{"formula": "OH-terminated m-ZrO2(-111) (4.5 bridging OH nm⁻²)", "case": "surface Zr atom (bonded to 6 O, and to N of the adsorbate; 1.2 Å below the adsorbate-free surface's top heavy atom) beside the adsorbed product of the step O-H* + SiH(NMe2)3 → O-SiH(NMe2)2* + HNMe2, 0.75 nm⁻² coverage", "xc": "HSE06 ΔSCF on r2SCAN+rVV10 geometries", "remark": "its lab check passed, but had no case like this; the product may have lower forms; less sure for a transition metal in a compound", "core-level Zr 3d5/2 binding-energy shift (relative to the substrate's own line) [eV]": 0.32}